DFT results

r2SCAN meta-GGA gives Y3Rh7Pd2 in R-3m an electronic density of states at the Fermi level N(E_F) of 0.73 per eV per atom. r2SCAN meta-GGA predicts that Ni8Rh2Ge in C2/m has an electronic density of states at the Fermi level N(E_F) of 1.03 per eV per atom. r2SCAN meta-GGA gives TbReB₄ in Pbam an electronic density of states at the Fermi level N(E_F) of 0.25 per eV per atom. r2SCAN meta-GGA gives Ca₂Pd₂Pt₆P in Amm2 an electronic density of states at the Fermi level N(E_F) of 0.40 per eV per atom. r2SCAN meta-GGA predicts that ScTiFe₄ in F-43m has an electronic density of states at the Fermi level N(E_F) of 0.41 per eV per atom. r2SCAN meta-GGA gives ScCuAu₄ in P4/mmm an electronic density of states at the Fermi level N(E_F) of 0.34 per eV per atom. r2SCAN meta-GGA predicts that Rb₂Zn₃BeF₁₂ in R-3m has an electronic density of states at the Fermi level N(E_F) of 0.26 per eV per atom. r2SCAN meta-GGA predicts that Mg₂Rh₄Pt₂B in I4/mmm has an electronic density of states at the Fermi level N(E_F) of 0.72 per eV per atom. r2SCAN meta-GGA predicts that La₂YPd₄Ge₃ in P-4m2 has an electronic density of states at the Fermi level N(E_F) of 0.75 per eV per atom. r2SCAN meta-GGA gives Y₆GaAl₅ in Cmmm an electronic density of states at the Fermi level N(E_F) of 0.33 per eV per atom. r²SCAN+rVV10 gives HgSnAs2 in I-42d an electronic density of states at the Fermi level N(E_F) of 0.005 per eV per atom. r2SCAN meta-GGA gives Y₂Al₃Si₄ in Cmce an electronic density of states at the Fermi level N(E_F) of 0.27 per eV per atom. r2SCAN meta-GGA gives Ni₆GeSb in Pmm2 an electronic density of states at the Fermi level N(E_F) of 0.63 per eV per atom. r2SCAN meta-GGA predicts that Cu₃In₂Cr₄Se₁₂ in C2/m has an electronic density of states at the Fermi level N(E_F) of 0.52 per eV per atom. r2SCAN meta-GGA predicts that Pt₅GeAs in P4/mmm has an electronic density of states at the Fermi level N(E_F) of 0.59 per eV per atom. r2SCAN meta-GGA gives Ca₂FeIr₂ in Immm an electronic density of states at the Fermi level N(E_F) of 0.83 per eV per atom.